Simulation summary

HfZn (Cmcm) by r²SCAN -> free-carrier plasma energy without interband screening 4.69 eV, lowest of the three principal unscreened plasma energies 3.53 eV, position of the lowest plasmon resonance 16.54 eV, plasmonic quality factor −ε_1/ε_2 at 633 nm 0.13, percentage of solar radiation absorbed by an opaque slab 45 %, visible transmittance T_vis at a film thickness of 10 nm 37 %
tetragonal Sc2Rh4Pd2B (I4/mmm) by r²SCAN -> free-carrier plasma energy without interband screening 4.29 eV, lowest of the three principal unscreened plasma energies 3.85 eV, position of the lowest plasmon resonance 9.82 eV, percentage of solar radiation absorbed by an opaque slab 43 %, visible transmittance T_vis at a film thickness of 10 nm 15 %, spectral width of the hyperbolic regime 0.00 eV
Sc3Hf (Imm2) by r²SCAN -> free-carrier plasma energy without interband screening 2.79 eV, lowest of the three principal unscreened plasma energies 2.37 eV, position of the lowest plasmon resonance 7.94 eV, percentage of solar radiation absorbed by an opaque slab 46 %, visible transmittance T_vis at a film thickness of 10 nm 21 %, spectral width of the hyperbolic regime 0.00 eV
tetragonal Rh3ZnAl2 (P4/mmm) by r²SCAN -> free-carrier plasma energy without interband screening 5.03 eV, lowest of the three principal unscreened plasma energies 4.59 eV, position of the lowest plasmon resonance 19.71 eV, percentage of solar radiation absorbed by an opaque slab 44 %, visible transmittance T_vis at a film thickness of 10 nm 27 %, spectral width of the hyperbolic regime 0.00 eV
orthorhombic LaRuZn4 (Cmmm) by r²SCAN -> free-carrier plasma energy without interband screening 3.79 eV, lowest of the three principal unscreened plasma energies 2.60 eV, position of the lowest plasmon resonance 13.76 eV, percentage of solar radiation absorbed by an opaque slab 48 %, visible transmittance T_vis at a film thickness of 10 nm 23 %, spectral width of the hyperbolic regime 0.00 eV
monoclinic Ag2Au3Zn4 (C2/m) by r²SCAN -> free-carrier plasma energy without interband screening 8.46 eV, lowest of the three principal unscreened plasma energies 7.64 eV, position of the lowest plasmon resonance 11.24 eV, plasmonic quality factor −ε_1/ε_2 at 633 nm 3.6, percentage of solar radiation absorbed by an opaque slab 18 %, visible transmittance T_vis at a film thickness of 10 nm 45 %
tetragonal MgNb4Rh5 (P4/mmm) by r²SCAN -> free-carrier plasma energy without interband screening 6.21 eV, lowest of the three principal unscreened plasma energies 5.47 eV, position of the lowest plasmon resonance 9.89 eV, plasmonic quality factor −ε_1/ε_2 at 633 nm 0.05, percentage of solar radiation absorbed by an opaque slab 34 %, visible transmittance T_vis at a film thickness of 10 nm 15 %
tetragonal Sr2NiGa7 (P-4m2) by r²SCAN -> free-carrier plasma energy without interband screening 4.83 eV, lowest of the three principal unscreened plasma energies 3.30 eV, position of the lowest plasmon resonance 13.19 eV, plasmonic quality factor −ε_1/ε_2 at 633 nm 0.06, percentage of solar radiation absorbed by an opaque slab 40 %, visible transmittance T_vis at a film thickness of 10 nm 19 %
V2Fe3 (I4/mmm) by r²SCAN -> free-carrier plasma energy without interband screening 4.64 eV, lowest of the three principal unscreened plasma energies 4.48 eV, position of the lowest plasmon resonance 16.01 eV, percentage of solar radiation absorbed by an opaque slab 43 %, visible transmittance T_vis at a film thickness of 10 nm 22 %, spectral width of the hyperbolic regime 0.00 eV
tetragonal MnNi9Ga2 (P4/mmm) by r²SCAN -> free-carrier plasma energy without interband screening 4.39 eV, lowest of the three principal unscreened plasma energies 4.07 eV, position of the lowest plasmon resonance 13.14 eV, plasmonic quality factor −ε_1/ε_2 at 633 nm 0.39, percentage of solar radiation absorbed by an opaque slab 34 %, visible transmittance T_vis at a film thickness of 10 nm 20 %
orthorhombic Ca3CuAu6Ge4 (Imm2) by r²SCAN -> free-carrier plasma energy without interband screening 3.74 eV, lowest of the three principal unscreened plasma energies 2.79 eV, position of the lowest plasmon resonance 12.73 eV, plasmonic quality factor −ε_1/ε_2 at 633 nm 0.05, percentage of solar radiation absorbed by an opaque slab 42 %, visible transmittance T_vis at a film thickness of 10 nm 25 %
tetragonal Ni3Zn (I4/mmm) by r²SCAN -> free-carrier plasma energy without interband screening 5.60 eV, lowest of the three principal unscreened plasma energies 5.36 eV, position of the lowest plasmon resonance 10.97 eV, plasmonic quality factor −ε_1/ε_2 at 633 nm 0.67, percentage of solar radiation absorbed by an opaque slab 31 %, visible transmittance T_vis at a film thickness of 10 nm 23 %
TiNbMn2 (P4/mmm) by r²SCAN -> free-carrier plasma energy without interband screening 5.61 eV, position of the lowest plasmon resonance 10.58 eV, percentage of solar radiation absorbed by an opaque slab 42 %, visible transmittance T_vis at a film thickness of 10 nm 12 %, spectral width of the hyperbolic regime 0.00 eV, average interband contribution to Im(ε) in the 800–2500 nm range 21
MoIrPt2 (Pmm2) by r²SCAN -> free-carrier plasma energy without interband screening 6.47 eV, lowest of the three principal unscreened plasma energies 4.87 eV, plasmonic quality factor −ε_1/ε_2 at 633 nm 0.07, percentage of solar radiation absorbed by an opaque slab 30 %, visible transmittance T_vis at a film thickness of 10 nm 8 %, spectral width of the hyperbolic regime 0.00 eV
hexagonal La2PtSi3 (P6/mmm) by r²SCAN -> free-carrier plasma energy without interband screening 2.92 eV, lowest of the three principal unscreened plasma energies 2.86 eV, position of the lowest plasmon resonance 14.03 eV, percentage of solar radiation absorbed by an opaque slab 51 %, visible transmittance T_vis at a film thickness of 10 nm 25 %, spectral width of the hyperbolic regime 0.00 eV
monoclinic La3Au7Si4 (C2/m) by r²SCAN -> free-carrier plasma energy without interband screening 3.04 eV, lowest of the three principal unscreened plasma energies 2.60 eV, position of the lowest plasmon resonance 13.09 eV, plasmonic quality factor −ε_1/ε_2 at 633 nm 0.02, percentage of solar radiation absorbed by an opaque slab 44 %, visible transmittance T_vis at a film thickness of 10 nm 22 %
monoclinic Cu8Au3 (C2/m) by r²SCAN -> free-carrier plasma energy without interband screening 8.05 eV, lowest of the three principal unscreened plasma energies 7.89 eV, plasmonic quality factor −ε_1/ε_2 at 633 nm 1.1, percentage of solar radiation absorbed by an opaque slab 22 %, visible transmittance T_vis at a film thickness of 10 nm 39 %, spectral width of the hyperbolic regime 0.00 eV
monoclinic Zr2AlSn (P21/m) by r²SCAN -> free-carrier plasma energy without interband screening 3.38 eV, lowest of the three principal unscreened plasma energies 2.67 eV, position of the lowest plasmon resonance 15.67 eV, percentage of solar radiation absorbed by an opaque slab 49 %, visible transmittance T_vis at a film thickness of 10 nm 27 %, spectral width of the hyperbolic regime 0.00 eV
orthorhombic Pt2Cu2Zn7 (Imm2) by r²SCAN -> free-carrier plasma energy without interband screening 6.11 eV, lowest of the three principal unscreened plasma energies 5.22 eV, position of the lowest plasmon resonance 13.93 eV, plasmonic quality factor −ε_1/ε_2 at 633 nm 0.75, percentage of solar radiation absorbed by an opaque slab 30 %, visible transmittance T_vis at a film thickness of 10 nm 32 %
triclinic Ba2Sn3Bi4 (P-1) by r2SCAN+rVV10 -> free-carrier plasma energy without interband screening 3.44 eV, lowest of the three principal unscreened plasma energies 2.51 eV, position of the lowest plasmon resonance 11.27 eV, percentage of solar radiation absorbed by an opaque slab 44 %, visible transmittance T_vis at a film thickness of 10 nm 28 %, spectral width of the hyperbolic regime 0.00 eV
orthorhombic CaAu5Ge2 (Immm) by r²SCAN -> free-carrier plasma energy without interband screening 4.94 eV, lowest of the three principal unscreened plasma energies 4.85 eV, position of the lowest plasmon resonance 11.98 eV, plasmonic quality factor −ε_1/ε_2 at 633 nm 0.35, percentage of solar radiation absorbed by an opaque slab 38 %, visible transmittance T_vis at a film thickness of 10 nm 28 %
orthorhombic LaYRh6B4 (Pmmm) by r²SCAN -> free-carrier plasma energy without interband screening 4.52 eV, lowest of the three principal unscreened plasma energies 2.61 eV, position of the lowest plasmon resonance 12.71 eV, plasmonic quality factor −ε_1/ε_2 at 633 nm 0.13, percentage of solar radiation absorbed by an opaque slab 41 %, visible transmittance T_vis at a film thickness of 10 nm 30 %
hexagonal SnTa3Se6 (P63/mcm) by r²SCAN -> free-carrier plasma energy without interband screening 2.18 eV, lowest of the three principal unscreened plasma energies 0.87 eV, position of the lowest plasmon resonance 0.76 eV, width of the transparent region above the plasmon frequency 0.45 eV, percentage of solar radiation absorbed by an opaque slab 65 %, visible transmittance T_vis at a film thickness of 10 nm 44 %
rhombohedral YPdCu2Ga4 (R-3m) by r²SCAN -> free-carrier plasma energy without interband screening 5.36 eV, lowest of the three principal unscreened plasma energies 3.68 eV, position of the lowest plasmon resonance 14.25 eV, percentage of solar radiation absorbed by an opaque slab 39 %, visible transmittance T_vis at a film thickness of 10 nm 23 %, spectral width of the hyperbolic regime 0.00 eV
hexagonal Pd6Ge2As (P-62m) by r²SCAN -> free-carrier plasma energy without interband screening 4.39 eV, lowest of the three principal unscreened plasma energies 4.29 eV, position of the lowest plasmon resonance 16.27 eV, plasmonic quality factor −ε_1/ε_2 at 633 nm 0.08, percentage of solar radiation absorbed by an opaque slab 42 %, visible transmittance T_vis at a film thickness of 10 nm 20 %
orthorhombic La3Pd4Ga4 (Immm) by r²SCAN -> free-carrier plasma energy without interband screening 3.64 eV, lowest of the three principal unscreened plasma energies 2.49 eV, position of the lowest plasmon resonance 11.73 eV, plasmonic quality factor −ε_1/ε_2 at 633 nm 0.49, percentage of solar radiation absorbed by an opaque slab 39 %, visible transmittance T_vis at a film thickness of 10 nm 40 %
monoclinic SrCuZn11 (C2/m) by r²SCAN -> free-carrier plasma energy without interband screening 5.95 eV, lowest of the three principal unscreened plasma energies 5.29 eV, position of the lowest plasmon resonance 11.77 eV, plasmonic quality factor −ε_1/ε_2 at 633 nm 0.68, percentage of solar radiation absorbed by an opaque slab 24 %, visible transmittance T_vis at a film thickness of 10 nm 15 %
orthorhombic Y2Pd (Pnma) by r²SCAN -> free-carrier plasma energy without interband screening 2.52 eV, lowest of the three principal unscreened plasma energies 1.81 eV, position of the lowest plasmon resonance 12.12 eV, plasmonic quality factor −ε_1/ε_2 at 633 nm 0.15, percentage of solar radiation absorbed by an opaque slab 48 %, visible transmittance T_vis at a film thickness of 10 nm 34 %
trigonal BaYZn2Ge2 (P-3m1) by r²SCAN -> free-carrier plasma energy without interband screening 3.12 eV, lowest of the three principal unscreened plasma energies 1.78 eV, position of the lowest plasmon resonance 12.16 eV, percentage of solar radiation absorbed by an opaque slab 54 %, visible transmittance T_vis at a film thickness of 10 nm 32 %, spectral width of the hyperbolic regime 0.18 eV
rhombohedral ZnSn4Sb5 (R3m) by r2SCAN+rVV10 -> free-carrier plasma energy without interband screening 1.95 eV, position of the lowest plasmon resonance 13.62 eV, percentage of solar radiation absorbed by an opaque slab 57 %, visible transmittance T_vis at a film thickness of 10 nm 37 %, spectral width of the hyperbolic regime 0.00 eV, average interband contribution to Im(ε) in the 800–2500 nm range 17
orthorhombic Sc3Mg2Zr2 (Cmmm) by r²SCAN -> free-carrier plasma energy without interband screening 2.52 eV, lowest of the three principal unscreened plasma energies 2.14 eV, position of the lowest plasmon resonance 13.23 eV, plasmonic quality factor −ε_1/ε_2 at 633 nm 0.11, percentage of solar radiation absorbed by an opaque slab 41 %, visible transmittance T_vis at a film thickness of 10 nm 23 %
orthorhombic SrAg4Ga (Cmmm) by r²SCAN -> free-carrier plasma energy without interband screening 6.42 eV, lowest of the three principal unscreened plasma energies 4.86 eV, position of the lowest plasmon resonance 7.72 eV, plasmonic quality factor −ε_1/ε_2 at 633 nm 1.3, percentage of solar radiation absorbed by an opaque slab 24 %, visible transmittance T_vis at a film thickness of 10 nm 41 %